Computed values

Task: estimate the DFT-PBEsol result for CoPt2Ni4 [R3m].
Answer: volume 12 Å³ per atom

Task: estimate the DFT-PBEsol result for Y6C2NTe3 [C2/m].
Answer: lowest optical phonon at the zone centre (negative if imaginary) 97.26 cm⁻¹

Task: estimate the DFT (r2SCAN) result for SrMgPt2Si2 [P-3m1].
Answer: density of states within about 0.2 eV of the Fermi level 0.349 states/eV per atom

Task: estimate the DFT-PBEsol result for ZrIn2 [I41/amd].
Answer: density of states within about 0.4 eV of the Fermi level 0.395 states/eV per atom

Task: estimate the HSE03 result for a (11-20) surface slab of PtFeO2 (around 8 Å in thickness, indices relative to the ordered structure's axes, outermost Fe exchanged for Cr).
Answer: net magnetic moment 0.4 μB per atom

Q: What does hybrid DFT (HSE06) give for a neutral missing Mn atom (V_Mn) in TaMnIrRh [I-4m2] (32-atom supercell, referenced to the pure elements) (remark: doubtful: it includes the strain energy of another functional's geometry)?
A: The formation energy is 1.7 eV.

Q: What does PET-OMAD-S (machine-learned potential) give for Ga5PNAs2Sb [Cm]?
A: The volume is 20 Å³ per atom.

Task: estimate the hybrid DFT (HSE06) result for a (100) slab of Co4Ni5 [I4/mmm] (d_slab = 11.0 Å).
Answer: calculated band gap 0.0 eV

Q: What does PBEsol+DMFT give for Fe6Co [R-3]?
A: The calculated band gap is 0.0 eV.

Q: What does DFT (r2SCAN) give for a (11-20) slab of TaNbC2 [R3m] (d_slab = 9.3 Å)?
A: The mean distance to the nearest neighbour is 2.118 Å, the distance between the film's outermost nuclei is 7.806 Å and the shortest distance between two atoms is 2.049 Å.

Q: What does DFT-PBEsol give for the neutral H interstitial (H_i) in Co2NiCuAl4 [P4/mmm] (supercell size: 32 atoms)?
A: The largest shift of a host atom is 0.126 Å.

Q: What does hybrid DFT (HSE06) give for a neutral missing Ti atom (Va_Ti) (site 3 of 5) in HfTi5V2N4 [Pm] (36-atom supercell, referenced to the pure elements) (remark: doubtful: it includes the strain energy of another functional's geometry)?
A: The formation energy is 3.9 eV.

Q: What does r2SCAN+SOC give for a (100) slab of VPt2Pd6 [Fmmm] (d_slab = 7.7 Å)?
A: The density of states within about 0.2 eV of the Fermi level is 1.011 states/eV per atom.

Task: estimate the hybrid DFT (HSE06) result for a neutral Al antisite on the P site (Al_P) (site 3 of 7) in In5GaAlP7 [R3m] (supercell size: 42 atoms).
Answer: calculated gap between filled and empty levels 0.000 eV

Task: estimate the hybrid DFT (HSE06) result for a (10-10) slab of La6GaSn2 [P-62m] (d_slab = 14.1 Å).
Answer: density of states within about 0.2 eV of the Fermi level 1.000 states/eV per atom

Q: What does PET-OMAD-S (machine-learned potential) give for a neutral missing In atom (V_In) (5-fold site) in Sr3In8Sn3 [C2/m] (28-atom supercell, referenced to the pure elements)?
A: The formation energy is 0.3 eV.

Task: estimate the SG4 result for In2Ga2PSb3 [Pmm2].
Answer: calculated gap between filled and empty levels 0.000 eV

Task: estimate the r2SCAN+SOC result for SrMg6In2 [P4/mmm].
Answer: density of states within about 0.4 eV of the Fermi level 0.383 states/eV per atom

Q: What does r2SCAN+D3(BJ) give for Cl substituting for O (Cl_O) (next to 5 Li and 1 Ru) in Li3RuO4 [P2/c] (1 out of 16)?
A: The net spin moment of the cell is 1 μB and the largest spin moment on one atom is 1.652 μB.

Task: estimate the TASK result for In substituting for Pb (In_Pb) in Rb2CdPb [Cmcm] (1 out of 8) (remark: doubtful: the result may have an error that comes from the set-up or the analysis).
Answer: largest spin moment on one atom 0.181 μB

Task: estimate the DFT (LDA) result for Ni substituting for Co (Ni_Co) in Co3Si [P63/mmc] (1 out of 18).
Answer: density of states within about 0.4 eV of the Fermi level 1.390 states/eV per atom

Q: What does vdW-DF-cx give for a (110) slab of Ca2LaY [P4mm] (d_slab = 10.5 Å)?
A: The density of states within about 0.2 eV of the Fermi level is 1.448 states/eV per atom.

Task: estimate the DFT (r2SCAN) result for TiAlMo12 [P2/m].
Answer: density of states within about 0.4 eV of the Fermi level 0.596 states/eV per atom and energy of mixing from TiMo6 and AlMo6 in the R-3m structure 2.636 meV/atom

Q: What does DFT (r2SCAN) give for Ba6SrCa5Mg4 [C2/m]?
A: The mean distance from Sr to its 4 nearest neighbours is 4.159 Å and the mean distance from Ca to its 4 nearest neighbours is 3.669 Å.

Q: What does r2SCAN+SOC give for a (100) slab of SrCuGaSi2 [I-4m2] (d_slab = 8.5 Å)?
A: The calculated band gap is 0.0 eV.

Q: What does rVV10 give for ScSeCl [Pmmn] (remark: doubtful)?
A: The mean electron effective mass is 1.85 electron masses.

Task: estimate the PET-OMat-S (machine-learned potential) result for BaAgVTe3 [P21/m].
Answer: shear modulus (Hill average) 16.73 GPa, Young's modulus (Hill average) 43.28 GPa, Poisson's ratio (Hill average) 0.293, longitudinal speed of sound in a polycrystal 3.001 km/s, transverse speed of sound in a polycrystal 1.623 km/s and elastic Debye temperature 174.4 K

Q: What does DFT-PBEsol give for a (10-10) slab of SrPtIn [P-62m] (d_slab = 6.6 Å)?
A: The calculated band gap is 0.0 eV.

Q: What does DFT (r2SCAN) give for Nb substituting for Ta in Ta2Pt9Al [P4/mmm] (1 in 4)?
A: The density of states within about 0.4 eV of the Fermi level is 0.604 states/eV per atom.

Q: What does hybrid DFT (HSE06) give for Sr4Sn4O11 [Pm]?
A: The calculated widest gap near the Fermi level is 1.204 eV and the calculated gap between filled and empty levels is 0.631 eV.

Q: What does r2SCAN+SOC give for the (11-20) surface of SrHfP2 [R3m] (11.5 Å film)?
A: The calculated smallest direct gap is 0.345 eV.

Q: What does DFT (r2SCAN) give for Pb substituting for In (Pb_In) (site 2 of 2) in In3GaAs2Sb2 [Pmm2] (1 out of 12)?
A: The lattice constant a is 4.392 Å, the lattice constant b is 8.903 Å, the lattice constant c is 6.263 Å, the mean distance from the doped site to its 4 nearest neighbours is 2.868 Å and the change in volume per atom is 1.301 %.